DFT results

MoPt$_{2}$Au$_{2}$ (P-3m1), uniaxial strain ε = -1% along [1-100] by vdW-DF3-opt1 -> volume 16 Å³ per atom
tetragonal strontium hafnate, ε$_{biax}$ = +1% in the (001) plane by rMS-RPBEl -> energy relative to the unstrained cell 2.302 meV/atom, mean in-plane stress, positive in tension 2.887 GPa
KRbLi$_{2}$I$_{4}$ (Amm2) by PET-MAD-S 1.6 (machine-learned potential) (remark: doubtful: the cell and its end members may not have kept one structure) -> energy of mixing from RbLiI2 and KLiI2 in the Cmcm structure 1.228 meV/atom
copper metasilicate (CuSiO$_{3}$) (Pmma), +1% (001) biaxial strain, out-of-plane dimension fixed by SevenNet-0+D3(BJ) (machine-learned potential) (remark: not the ground state; without LO-TO splitting) -> highest zone-center phonon 898 cm⁻¹
AlPS$_{2}$Se$_{2}$ (C2) by PET-OMAD-S+D3(BJ) (machine-learned potential) (remark: doubtful: it relaxed to a cell whose proportions differ from the given one's by over 8%) -> shear modulus (Hill average) 14.95 GPa, Young's modulus (Hill average) 37.63 GPa, Poisson's ratio (Hill average) 0.259, longitudinal speed of sound in a polycrystal 3.605 km/s, transverse speed of sound in a polycrystal 2.056 km/s, elastic Debye temperature 243.1 K
ordered Rb$_{0.5}$Li$_{0.5}$Cl (P4/nmm) by LDA (VWN) (remark: doubtful) -> hole mass (harmonic mean over directions) 1.038 m_e
Y$_{3}$Pd$_{2}$Cu (P4/mmm) by PBEsol+SOC -> calculated band gap 0.0 eV
W2RuAl (I4/mmm) by r2SCAN -> density 13.85 g/cm³, mean distance to the nearest neighbour 2.610 Å, lattice constant a 3.692 Å, lattice constant c 8.724 Å, mean distance from the Al site to its 12 nearest neighbours 2.775 Å
V7Cr (I4/mmm), +3% biaxial strain in the (001) plane by PBEsol -> density of states within about 0.2 eV of the Fermi level 1.609 states/eV per atom, energy relative to the unstrained cell 20.22 meV/atom, mean in-plane stress, positive in tension 7.716 GPa
CoCu$_{2}$Pd$_{2}$ (P3m1), P = 16 GPa by mBEEF -> magnetic moment 0.5 μB per atom
Mg$_{2}$PtSi (P6$_{3}$/mmc) by r²SCAN-L -> density of states within about 0.2 eV of the Fermi level 0.243 states/eV per atom
CsTiO$_{6}$Cl (P312), ε$_{biax}$ = -1.2% in the (0001) plane by r2SCAN -> static dielectric constant 14
Cd$_{3}$Zn$_{3}$S$_{2}$Se$_{4}$ (P3m1) by r2SCAN -> density 5.141 g/cm³, mean distance to the nearest neighbour 2.480 Å, lattice constant a 4.089 Å, lattice constant c 20.37 Å, mean distance from the Zn site to its 4 nearest neighbours 2.469 Å
La$_{2}$C$_{2}$P$_{4}$ClF (Pm) by HSE06 -> calculated band gap 0.5 eV
ZrZnGa (F-43m) by HSE06 -> density of states within about 0.2 eV of the Fermi level 0.415 states/eV per atom, mean Fermi velocity 6.267 10⁵ m/s
V$_{6}$IrGa (Pm-3) by HSE06 -> density of states within about 0.2 eV of the Fermi level 0.665 states/eV per atom, shear modulus (Hill average) 95.67 GPa, Young's modulus (Hill average) 252.3 GPa, elastic constant C11 414.7 GPa, elastic constant C12 140.1 GPa, elastic constant C44 74.85 GPa
Ir$_{5}$Tl (Cmmm), same cell size and shape as Pt$_{5}$Tl by r2SCAN -> density of states within about 0.2 eV of the Fermi level 1.134 states/eV per atom
InGa$_{2}$BAs$_{2}$P$_{2}$ (Cm) by HSE06 -> volume 20 Å³ per atom
B-Nb2O5 (C2/c) by r2SCAN -> lowest optical phonon at the zone centre (negative if imaginary) 103.6 cm⁻¹
HgZn$_{4}$SeTe$_{4}$ (Cm), +1.5% (001) biaxial strain, out-of-plane dimension fixed by Stillinger-Weber (force field) -> energy relative to the unstrained cell 4.769 meV/atom, mean in-plane stress, positive in tension 1.782 GPa
Ba4Sn2SeS7 (P1) by PBEsol+D3(BJ) (remark: doubtful) -> hole mass (harmonic mean over directions) 0.627 m_e
RhRu2Al3 (P4/mmm) by LDA -> formation energy -0.8 eV per atom
Sr$_{2}$Ag$_{2}$AsPO$_{8}$ (Amm2) by mBEEF -> formation energy -2.2 eV per atom
AgMnO2 (C2/m), +2% biaxial strain in the (100) plane, other dimensions held by optB86b-vdW+SOC (remark: not the ground state) -> density of states within about 0.2 eV of the Fermi level 0.109 states/eV per atom, largest spin moment on one atom 3.625 μB, largest orbital moment on one atom, in size 0.006 μB